First-principles data

orthorhombic Zn5Ag7Sr (Imm2) / r2SCAN / EFG Vzz (Sr) 1.35 ×10²¹ V/m² / ηQ(Sr) 0.70 / Sr quadrupolar coupling constant CQ (absolute value) 9.93 MHz / highest nuclear quadrupole resonance frequency of strontium 1.59 MHz
tetragonal CaSr4Te5 (I4/mmm) / r²SCAN+rVV10 / EFG Vzz (Ca) -0.77 ×10²¹ V/m² / ηQ(Ca) 0.00 / Ca quadrupolar coupling constant CQ (absolute value) 0.759 MHz / highest nuclear quadrupole resonance frequency of calcium 0.163 MHz
CaCu5-type Cu5Y / r2SCAN / EFG Vzz (Y) 6.81 ×10²¹ V/m² / ηQ(Y) 0.00
monoclinic GaLa2Si (P2_1/m) / r2SCAN / EFG Vzz (Ga) 4.50 ×10²¹ V/m² / ηQ(Ga) 0.99 / Ga quadrupolar coupling constant CQ (absolute value) 18.6 MHz / highest nuclear quadrupole resonance frequency of gallium 10.7 MHz / EFG Vzz (Si) -1.97 ×10²¹ V/m² / ηQ(Si) 0.91
orthorhombic SrK2Cl4 (Pbam) / r²SCAN+rVV10 / EFG Vzz (K) 1.10 ×10²¹ V/m² / ηQ(K) 0.55 / K quadrupolar coupling constant CQ (absolute value) 1.60 MHz / highest nuclear quadrupole resonance frequency of potassium 0.841 MHz / EFG Vzz (Sr) 3.80 ×10²¹ V/m² / ηQ(Sr) 0.64
tetragonal Bi2YO4Cl (P4/mmm) / r2SCAN / EFG Vzz (Y) -2.38 ×10²¹ V/m² / ηQ(Y) 0.00 / EFG Vzz (Bi) -25.7 ×10²¹ V/m² / ηQ(Bi) 0.00 / Bi quadrupolar coupling constant CQ (absolute value) 262 MHz / highest nuclear quadrupole resonance frequency of bismuth 43.7 MHz
orthorhombic Sn6Ni4La (Fmm2) / r2SCAN / EFG Vzz (La) 8.56 ×10²¹ V/m² / ηQ(La) 0.22 / La quadrupolar coupling constant CQ (absolute value) 42.6 MHz / highest nuclear quadrupole resonance frequency of lanthanum 9.09 MHz
monoclinic TaKCl6 (C2/c) / r²SCAN+rVV10 / EFG Vzz (K) 0.116 ×10²¹ V/m² / ηQ(K) 0.70 / K quadrupolar coupling constant CQ (absolute value) 0.170 MHz / highest nuclear quadrupole resonance frequency of potassium 0.092 MHz / EFG Vzz (Ta) 0.40 ×10²¹ V/m² / ηQ(Ta) 0.87